Computed values

## F occupying the oxygen site in amorphous 1:3:2 In-Ga-Zn oxide, on a fourfold-coordinated O site with Ga (1.86, 1.87, 2.19 Å) and In (2.30 Å) neighbors in the pristine host
DD-PBE0 results
remark: a learned potential made the glass; not checked against measurements; one site in one model
Fermi level, counted upwards from the conduction band minimum, at which the ion takes two electrons and parts into a neutral O vacancy and a distant ion (charge +1): -0.35 eV